DFT results

PBEsol+D3 predicts that hexagonal carbon dioxide (P6_222) has a total energy with respect to the P41212 structure of 264.4 meV atom⁻¹. revPBE+D3(BJ) predicts that stishovite (SiO2) (P42/mnm) (remark: doubtful: it includes the strain energy of another functional's geometry) has a total energy with respect to the P41212 structure of 37.84 meV atom⁻¹. WC predicts that beta-stannous fluoride (remark: doubtful: it includes the strain energy of another functional's geometry) has a total energy with respect to the P41212 structure of 0.06 meV atom⁻¹. DFT-r2SCAN gives argutite (germanium dioxide) (remark: doubtful: it includes the strain energy of another functional's geometry) a total energy with respect to the P41212 structure of -99.89 meV atom⁻¹.